Calculated properties

Formula	Symmetry	Functional	E_f [eV per atom]
silicon ditelluride (SiTe2)	P-3m1, No. 164	vdW-DF-cx	0.0
Nb2ScN2H	P-3m1, No. 164	r²SCAN	-1.3
CoSbTe	P21/c, No. 14	r²SCAN	-0.2
ZnPt2Ti	Fm-3m, No. 225	r²SCAN	-0.8
Na3F2	R-3m, No. 166	r²SCAN	-2.3
IOF5	I4	HSE06+D3	-1.2
Mn10Co3N13	R3m, No. 160	r²SCAN	-0.4
Al6Ca2SrBa6O18	R-3m, No. 166	r²SCAN	-3.2
V2TiO6	Pnnm, No. 58	r2SCAN+U	-2.7
Pb5Hg11Ca2	P3m1, No. 156	r²SCAN	-0.2
SnSb4As3	R3m, No. 160	r²SCAN	0.0
Zr3O	R-3c, No. 167	r²SCAN	-1.5